Calculated properties

According to DFT (r2SCAN), AgTh2V3O12 in I41/amd has an atomic volume of 14.5 A^3/atom.

At the DFT (r2SCAN) level, Ga31ZrO48 in Cm shows an atomic volume of 10.7 A^3/atom.

According to the study of adsorption in HSE06 (starting from r2SCAN's structures), the (111) surface of Y3AgF10 in Fm-3m has a CO adsorption energy (HSE06) of -0.65 eV.

At the the study of a defect (r2SCAN, against HSE06's band edges) level, interstitial H in rhombohedral Al4C3 in R-3m shows an E_form (mid-gap Fermi level, growth conditions favoring the defect) of 1.34 eV.